First-principles data

1. SrPt5Si2 (Immm, No. 71): r²SCAN (remark: metallic, and in good metals electrons carry most of the heat) bulk over shear modulus 2.29, longitudinal sound speed 4.34 km/s, transverse sound speed 2.28 km/s, mean sound speed 2.55 km/s, Debye temperature 295 K, minimum lattice thermal conductivity 0.75 W/(m K)
2. Ag6TiF12 (R-3, No. 148): r²SCAN (remark: metallic, and in good metals electrons carry most of the heat) bulk over shear modulus 6.72, longitudinal sound speed 3.67 km/s, transverse sound speed 1.29 km/s, mean sound speed 1.47 km/s, Debye temperature 178 K, minimum lattice thermal conductivity 0.58 W/(m K)